Calculated properties

[PBEsol] LaLuGa₂S₆ (space group #123): volume = 20.3 Å3/atom